Crystal	Space group	System	Functional	Remark	Result
diamond-cubic Ge	Fd-3m	Y on Ge's site, in the growth that favours it most, with chemical potentials relative to the elements of -2.07 eV for Y and 0 eV for Ge	r2SCAN with HSE06 band edges	an unsure finite-size correction; not checked against measurements	charge-state -1 formation energy (EF at the VB maximum) 3.66 eV; charge-state -2 formation energy (EF at the VB maximum) 4.79 eV; midgap formation energy 3.28 eV
N on O's site in amorphous In-Zn oxide (In:Zn = 5:1)	-	at an O site originally bonded to In at 2.09 Å, In at 2.10 Å, In at 2.16 Å	HISS	a learned potential made the glass; not checked against measurements, and a related check on crystals missed; a single hole may be bound too weakly; one site in one model; may include the glass's own relaxation	effective U of the defect -1.03 eV